DFT results

According to rev-vdW-DF2, the TiSi(210) slab with one Zn atom substituted at the Si site 0.7 Å below its Si/Ti-terminated surface (axes b < c < a) (remark: run without spin, though it may be magnetic) has a perpendicular height of zinc measured from the outermost atoms of the clean surface of -0.64 angstrom, a Zn displacement from the ideal lattice site of 0.04 angstrom, a shortest d(Zn–Si) of 2.39 angstrom, a shortest d(Zn–Ti) of 2.55 angstrom, a Bader effective charge of Zn of -0.80 e and a largest host-lattice atomic displacement u_max of 0.07 angstrom.
At the rev-vdW-DF2 level, Zn at one Si site 5.4 Å deep in the Si-terminated C49-TiSi2(021) slab (axes a < c < b) (remark: the real surface would probably be partly covered by its own adatoms) shows a perpendicular height of zinc measured from the outermost atoms of the clean surface of -5.50 angstrom, a Zn displacement from the ideal lattice site of 0.18 angstrom, a shortest d(Zn–Si) of 2.41 angstrom, a shortest d(Zn–Ti) of 2.61 angstrom, a Bader effective charge of Zn of -0.42 e and a largest host-lattice atomic displacement u_max of 0.15 angstrom.
According to rev-vdW-DF2, a single Zn_Si defect in the first atomic layer of Ni/Si-terminated NiSi(010) (axes b < a < c) has a perpendicular height of zinc measured from the outermost atoms of the clean surface of 0.19 angstrom, a Zn displacement from the ideal lattice site of 0.23 angstrom, a shortest d(Zn–Ni) of 2.44 angstrom, a shortest d(Zn–Si) of 2.73 angstrom, a Bader effective charge of Zn of 0.23 e and a largest host-lattice atomic displacement u_max of 0.10 angstrom.